DFT results

Within r²SCAN, Ti9Nb (P-6m2) (-3% uniaxial strain along [0001]) is found to have a lattice constant a of 2.955 Å, a cell parameter along the c axis of 22.75 Å, a D_calc of 5.056 g/cm3, an average distance from each atom to its closest neighbor of 2.831 Å, a minimum first-shell coordination distance d_min of Nb of 2.907 Å and a maximum distance from Nb to its first-shell neighbors of 2.955 Å.